| crystal | space group | system | method | remark | result |
|---|---|---|---|---|---|
| monoclinic zirconia | P2₁/c | C-for-O substitution complexed with a Mg-for-Zr substitution, charge +1, spin 1/2, on the O site with 3 Zr at a mean 2.09 Å, about C1 symmetry, nucleus: O with 1 C at 1.40 Å and 2 Zr at 2.12 to 2.17 Å, 1.4 Å from the atom with the most spin | DD-PBE0 on HSE06 geometries | this charge is never the stable one | Fermi contact hyperfine coupling a_iso of ¹⁷O -6.63 MHz; A_dip(¹⁷O) (A∥ = A_iso + 2A_dip) -14.5 MHz; ¹⁷O quadrupole coupling constant -6.22 MHz; spin density integrated over the atom's Voronoi cell 0.089 electrons |
| ordered Hf₀.₅Zr₀.₅O₂ | Pc | Sc-for-Hf substitution complexed with a Ti-for-Hf substitution, polar orthorhombic phase, Hf and Zr in alternate (001) planes, charge 0, spin 1/2, about C1 symmetry, nucleus: O with 1 Hf at 2.02 Å, 1 Zr at 2.13 Å and 1 Sc at 2.16 Å, 2.71 Å from the atom with the most spin | r2SCAN on HSE06 geometries | a lower, rearranged state exists; in a test radical the isotropic part was over 25% off the all-electron value | Fermi contact hyperfine coupling a_iso of ¹⁷O -9.45 MHz; A_dip(¹⁷O) (A∥ = A_iso + 2A_dip) -8.88 MHz |
| ferroelectric orthorhombic hafnium oxide | - | C-for-O substitution complexed with a N-for-O substitution, charge 0, spin 1/2, on the O site with 4 Hf at a mean 2.18 Å and the O site with 4 Hf at a mean 2.18 Å, about C1 symmetry, nucleus: O with 3 Hf at 2.04 to 2.15 Å, 2.73 Å from the atom with the most spin | HSE06 | the electron may be partly the host's own | Fermi contact hyperfine coupling a_iso of ¹⁷O -8.31 MHz; A_dip(¹⁷O) (A∥ = A_iso + 2A_dip) -4.43 MHz; ¹⁷O quadrupole coupling constant 1.76 MHz; nuclear quadrupole coupling asymmetry η 0.23; spin density integrated over the atom's Voronoi cell 0.031 electrons; l = 0 projected spin population in the atom's PAW sphere 0.001 electrons |
| α-Al2O3 | R-3c | F on O's site next to N on O's site, charge -1, spin 1/2, about C1 symmetry, nucleus: O with 4 Al at 1.86 to 1.90 Å, 1.87 Å from the atom with the most spin | PBEsol on HSE06 geometries | this charge is never the stable one | Fermi contact hyperfine coupling a_iso of ¹⁷O -96.9 MHz; A_dip(¹⁷O) (A∥ = A_iso + 2A_dip) -4.91 MHz; spin density integrated over the atom's Voronoi cell 0.049 electrons |